[Zn(C7H3NO4)(H2O)4](aq) (octahedral, singlet, ligand bound by 1 carboxyl O and 1 ring N; ligand, in any protonation state: dipicolinate) was studied in ωB97M-V/SMD//B3LYP-D4 with no outer waters, where its energy of the highest occupied molecular orbital equals -9.728 eV, its LUMO energy (may be a diffuse state) equals 0.243 eV, its implicit-solvent free energy of solvation equals -227.5 kJ/mol and its μ equals 13.41 D.

Within ωB97M-V/SMD//B3LYP-D4 with no outer waters, aqueous [Pb(C3H3O4)(H2O)3]⁺ (roughly square pyramidal, singlet, ligand bound by 2 carboxyl O, protonated at carboxyl O; ligand, in any protonation state: malonate) is found to have an energy of the highest occupied molecular orbital of -10.328 eV, a LUMO energy (may be a diffuse state) of 0.579 eV, an implicit-solvent free energy of solvation of -349.1 kJ/mol and a dipole moment in the center-of-mass frame of 9.25 D.

aqueous [Au(C3H3O4)(H2O)3]²⁺ (square planar, singlet, ligand bound by 1 carboxyl O, protonated at carboxyl O; ligand, in any protonation state: malonate) was studied in ωB97M-V/SMD//B3LYP-D4 with no outer waters, where its energy of the highest occupied molecular orbital equals -11.250 eV, its LUMO energy (may be a diffuse state) equals -2.589 eV, its implicit-solvent free energy of solvation equals -970.2 kJ/mol and its dipole moment in the center-of-mass frame equals 8.86 D.

the [Co(NO3)(OH)(H2O)4]⁺ cation in water (octahedral, singlet, ligand bound by 1 O; ligand, in any protonation state: nitrate) was studied in ωB97M-V/SMD//B3LYP-D4 with no outer waters (remark: a closed shell was kept, though an open one is lower), where its energy of the highest occupied molecular orbital equals -10.673 eV, its LUMO energy (may be a diffuse state) equals -0.711 eV, its implicit-solvent free energy of solvation equals -419.2 kJ/mol and its dipole moment in the center-of-mass frame equals 17.57 D.

Within ωB97M-V/SMD//B3LYP-D4 with no outer waters, [Hg(C2H3O2)2(H2O)2](aq) (distorted seesaw, singlet, ligand bound by 2 carboxyl O; ligand, in any protonation state: acetate) is found to have an energy of the highest occupied molecular orbital of -10.346 eV, a LUMO energy (may be a diffuse state) of 0.258 eV, an implicit-solvent free energy of solvation of -90.3 kJ/mol and a μ of 4.77 D.

the aqueous species Cu(C6H4N3)2⁻ (linear, singlet, ligand bound by 2 ring N; ligand, in any protonation state: benzotriazole) was studied in ωB97M-V/SMD//B3LYP-D4 with no outer waters, where its energy of the highest occupied molecular orbital equals -8.201 eV, its LUMO energy (may be a diffuse state) equals 0.992 eV, its implicit-solvent free energy of solvation equals -202.2 kJ/mol and its dipole moment in the center-of-mass frame equals 12.44 D.